First-principles data

Formula & Symmetry & Theory & Magnetic moment [μB per atom] \\
\hline
Ca3La & R-3m & r²SCAN & 0.00 \\